compound & space group & case & theory & remark & result \\
\hline
InSn$_{2}$Te$_{3}$ & No. 164 & (11-20) slab, 4.4 Å film & r²SCAN+SOC & - & density of electronic states g(E) within roughly 0.2 eV on either side of the Fermi level 0.383 states/eV per atom \\
Ni$_{2}$Sn$_{3}$ & No. 194 & - & HSE & - & density of electronic states g(E) within roughly 0.2 eV on either side of the Fermi level 0.255 states/eV per atom \\
YPtP & No. 187 & (11-20) slab, 6.1 Å film & WC & - & density of electronic states g(E) within roughly 0.2 eV on either side of the Fermi level 0.389 states/eV per atom \\
Y$_{3}$PtGa$_{3}$Sn$_{2}$ & No. 189 & - & r²SCAN & - & density of electronic states g(E) within roughly 0.2 eV on either side of the Fermi level 0.426 states/eV per atom \\
AuSn2Sb & R3m & - & GGA-PBEsol & - & density of electronic states g(E) within roughly 0.2 eV on either side of the Fermi level 0.508 states/eV per atom; average band velocity magnitude at E$_{F}$ 8.594 10⁵ m/s; shear modulus (VRH average) 14.33 GPa; polycrystalline Young's modulus (Hill) 40.09 GPa; c$_{11}$ 77.66 GPa; c$_{12}$ 52.70 GPa \\
Sc$_{5}$GeS$_{4}$ & No. 87 & (001) slab, 10.4 Å film & HSE & - & density of electronic states g(E) within roughly 0.2 eV on either side of the Fermi level 0.302 states/eV per atom \\
Ti2Ta5 & I4/mmm & (100) surface, 6.5 Å film & r²SCAN & - & density of electronic states g(E) within roughly 0.2 eV on either side of the Fermi level 1.108 states/eV per atom \\
Ti$_{3}$Ir$_{2}$Pd & No. 123 & - & MGGAC & - & density of electronic states g(E) within roughly 0.2 eV on either side of the Fermi level 1.050 states/eV per atom \\
Mg$_{3}$ScNi$_{4}$ & No. 123 & - & GGA-PBEsol & - & density of electronic states g(E) within roughly 0.2 eV on either side of the Fermi level 0.592 states/eV per atom \\
Pt5AgZn6 & Cmmm & (010) surface, 12.0 Å film & HSE & - & density of electronic states g(E) within roughly 0.2 eV on either side of the Fermi level 0.263 states/eV per atom \\
CoPt$_{2}$Ni & No. 139 & - & r²SCAN & - & density of electronic states g(E) within roughly 0.2 eV on either side of the Fermi level 0.898 states/eV per atom; average band velocity magnitude at E$_{F}$ 3.486 10⁵ m/s; DOS spin polarization near E$_{F}$ -65.27 %; highest spin moment of any atom 2.198 μ_B \\
YCuP & - & slab model of the (11-20) surface, about 8 Å thick (on the ordered crystal's own axes) & HSE & - & density of electronic states g(E) within roughly 0.2 eV on either side of the Fermi level 0.552 states/eV per atom \\
Bi$_{3}$Sb$_{2}$Te$_{2}$ & No. 12 & - & GGA-PBEsol & - & density of electronic states g(E) within roughly 0.2 eV on either side of the Fermi level 0.305 states/eV per atom \\
Rh$_{2}$Au$_{3}$Zn$_{4}$ & No. 164 & - & GGA-PBEsol & - & density of electronic states g(E) within roughly 0.2 eV on either side of the Fermi level 0.251 states/eV per atom \\
Pt$_{2}$Cu & - & slab model of the (0001) surface, about 13 Å thick, with Au for the outermost Pt & r²SCAN & - & density of electronic states g(E) within roughly 0.2 eV on either side of the Fermi level 0.462 states/eV per atom \\
RhIn2 & I4/mcm & (101) surface, 10.7 Å film & GGA-PBEsol & doubtful & density of electronic states g(E) within roughly 0.2 eV on either side of the Fermi level 0.432 states/eV per atom \\